{"compound": "gaseous P(CF3)Cl2", "method": "PBE0-D3(BJ)", "P-L bond length (L bound through C) [Å]": 1.909, "P-L bond length (L bound through Cl) [Å]": 2.037, "intrinsic atomic orbital charge on the central P [e]": 0.62, "QTAIM charge on the central P [e]": 1.60}
{"compound": "gaseous PEt", "method": "PBE0-D3(BJ)", "P-L bond length (L bound through C) [Å]": 1.840, "intrinsic atomic orbital charge on the central P [e]": 0.13, "QTAIM charge on the central P [e]": 0.47}
{"compound": "gaseous P(vinyl)", "system": "name: vinylphosphorus", "method": "ωB97X-D3(BJ)", "centre-to-ligand P–C distance [Å]": 1.625}
{"compound": "gaseous PPhCl2⁻", "system": "doublet, anion of: dichloro(phenyl)phosphine", "method": "ωB97X-D3(BJ)", "centre-to-ligand P–C distance [Å]": 1.845, "centre-to-ligand P–Cl distance [Å]": 2.367, "C–P–Cl angle [deg]": 90, "θ_Cl-P-Cl [deg]": 178}
{"compound": "gaseous PMe3", "system": "name: trimethylphosphine", "method": "ωB97X-D3(BJ)", "centre-to-ligand P–C distance [Å]": 1.839, "θ_C-P-C [deg]": 99}
{"compound": "gaseous P(CF3)3", "system": "name: tris(trifluoromethyl)phosphine", "method": "ωB97X-D3(BJ)", "centre-to-ligand P–C distance [Å]": 1.893, "θ_C-P-C [deg]": 99}
{"compound": "gaseous PMe3⁺", "system": "doublet, cation of: trimethylphosphine", "method": "ωB97X-D3(BJ)", "centre-to-ligand P–C distance [Å]": 1.788, "θ_C-P-C [deg]": 113}
{"compound": "gaseous PMe2(NCO)⁺", "system": "doublet, cation of: (isocyanato)dimethylphosphine", "method": "ωB97X-D3(BJ)", "centre-to-ligand P–C distance [Å]": 1.786, "interatomic distance d(P-N) [Å]": 1.620, "θ_C-P-C [deg]": 113, "smallest ∠(C–P–N) [deg]": 108, "largest angle subtended at P by C and N [deg]": 112}
{"compound": "gaseous PMe2", "system": "name: dimethylphosphorus", "method": "ωB97X-D3(BJ)", "centre-to-ligand P–C distance [Å]": 1.840, "θ_C-P-C [deg]": 98}